formula  symmetry  method  electronic dielectric permittivity εel (r2SCAN meta-GGA)
cesium gallium hydride Cs2GaH3  #63  r2SCAN  4.33
Sr2Bi2O3S2  #5  r2SCAN  5.70
tin monoxide (SnO)  #29  r2SCAN  6.19
LuCl3  R-3  r2SCAN  2.84
KPSe2S  #71  r2SCAN  4.77
sodium thallium chloride NaTl3Cl4  #221  r2SCAN  3.87
KB2H7  #61  r2SCAN  2.28
MgF2·4H2O  C2/m  r2SCAN  1.90
Cs2SiF6  P-3m1  r2SCAN  2.12
rubidium sodium copper sulfide RbNaCu6S4  #164  r2SCAN  5.56
TiSiP2N6  #15  r2SCAN  7.11
K3P7S19  P1  r2SCAN  4.80
Tl3BSe3  #11  r2SCAN  7.95
magnesium beryllium selenide MgBeSe2  #122  r2SCAN  4.95
LiZnHB2O5  #1  r2SCAN  2.58
zinc molybdenum nitride ZnMoN2  #194  r2SCAN  13.50
Sr2PCl  R-3m  r2SCAN  4.75
cesium dihydrogen phosphate (CsH2PO4)  #4  r2SCAN  2.31
cesium bismuth telluride CsBiTe2  #166  r2SCAN  9.93
MoSb2O6  #2  r2SCAN  5.42
rubidium copper gold bromide Rb2CuAuBr6  #12  r2SCAN  7.23
Te6ICl2  #8  r2SCAN  12.95
cesium mercury zinc fluoride Cs2HgZnF6  #166  r2SCAN  2.61
cesium gold oxide CsAuO  #139  r2SCAN  3.76